- elementary step Ta(NH)Br4* → Ta(NH)Br3* + Br* on the N-terminated (10-11) surface of ε-phase TaN: harmonic transition-state theory on rev-vdW-DF2 (remark: this method missed its lab check on barriers) log10(kf/s⁻¹) at 200 °C 12.0, log10(kf/s⁻¹) at 300 °C 12.0, log10(kf/s⁻¹) at 400 °C 12.1, log10 of the reverse reaction rate per site in s⁻¹ at unit coverages and 300 °C 1.9
- the reaction SiCl4* → SiCl3* + Cl* on Mo/Si-terminated tetragonal MoSi2(110): RPBE//rev-vdW-DF2 (remark: the barrier may be too low, as DFT didn't follow the whole path) intrinsic activation energy of the surface step, from the adsorbed reactant 0.25 eV, transition-state energy relative to the gas-phase reactant -0.12 eV
- bare monoclinic HfO2(-111), Cl atom (bonded to 2 Hf of the surface) of reacted Si2Cl6 (split into Cl4Si2 (on Hf and O) and 2 × Cl (on Hf)), coverage 0.76 per nm²: r²SCAN ΔSCF on r²SCAN+rVV10 geometries (remark: its lab check passed, but had no case like this; other products may be lower) Cl 2p3/2 core-level binding energy (CLBE, from the surface's pre-adsorption vacuum level, aligned to one measured peak) 203.47 eV
- Ru(0001), with a quarter layer of O in hcp hollows (2×2), surface O atom (bonded to 3 Ru, and to Ga of the adsorbate; level with the adsorbate-free surface's top heavy atom) beside intact adsorbed GaMe3, coverage 0.99 per nm²: r²SCAN+rVV10 (remark: at best metastable, as a reacted form is lower) O-Ru bond length (min) 2.04 Å, max. O-Ru bond distance 2.05 Å, O–Ga bond length to the adsorbate 2.12 Å